First-principles data

Compound; Space group; System; Method; DOS within ~0.4 eV of EF [states/eV per atom]
TaNbNi2Si2; Pmn2_1, no. 31; under 12 GPa; r2SCAN+SOC; 0.538